## K$_2$NaAu$_3$Bi$_2$ (space group R3m)
r2SCAN+rVV10 results
ρ: 8.14 g/cc
energy relative to competing phases: 13 meV/atom
cohesive energy: 2.81 eV per atom